Calculated properties

Calculations on an O atom (in a molecule with no bond to the surface; bonded to C; accepting 2 H bonds from O) of intact adsorbed acetone on OH/H-terminated Si(100)-(2×1) (one of each per dimer, all OH on the same side of the dimer row) (adsorbate coverage of 0.85 per nm²) with r2SCAN ΔSCF on r2SCAN+rVV10 geometries (remark: not checked against measurements; the surface is metastable, as it has a lower form; at best metastable, as a reacted form is lower; less sure, as electrons probably drifted into a level that the hole pulls down; a charge-transfer final state, so the main line may lie higher) yield a core-level O 1s binding-energy shift (relative to O bonded to C in gaseous acetone) of -0.63 eV and a final-state (screening) part of the O 1s shift (relative to O bonded to C in gaseous acetone) of -2.40 eV.